DFT results

pyrite-type OsSe$_{2}$, Br on the Se site (Br$_{\mathrm{Se}}$), 1 in 16
functional: DFT-PBE
remark: doubtful: it includes the strain energy of another functional's geometry
substitution energy E$_{sub}$: 0.91 eV

Cd3Hg3STe5 (space group Cm), Bi substituting for Hg (site 1 of 3), 1 in 9
functional: DFT-PBEsol
remark: doubtful
substitution energy E$_{sub}$: 0.74 eV

TaMoS2Te2 (space group P3m1), As substituting for S (next to 3 Mo), 1 in 8
functional: DFT (LDA)
remark: doubtful: it includes the strain energy of another functional's geometry
substitution energy E$_{sub}$: 1.58 eV

BaNbS3 (space group P63/mmc), Bi substituting for Nb, 1 in 6
functional: DFT (LDA)
remark: doubtful: it includes the strain energy of another functional's geometry
substitution energy E$_{sub}$: 3.19 eV

CoNi3Si8 (space group Pm-3m), Bi substituting for Si, 1 in 16
functional: DFT-PBE
substitution energy E$_{sub}$: 3.10 eV

ThNi (space group #62), Cu on the Ni site (Cu$_{\mathrm{Ni}}$) (site 2 of 2), 1 in 16
functional: DFT-PBEsol
substitution energy E$_{sub}$: 0.60 eV

HfZr$_{2}$GeO$_{8}$ (space group #6), Nb on the Zr site (Nb$_{\mathrm{Zr}}$) (site 1 of 2), 1 in 4
functional: DFT-r2SCAN
remark: doubtful: it includes the strain energy of another functional's geometry
substitution energy E$_{sub}$: 3.18 eV

alpha-Al2O3 (space group R-3c), Ti substituting for Al, 1 in 16
functional: DFT-r2SCAN
substitution energy E$_{sub}$: 1.64 eV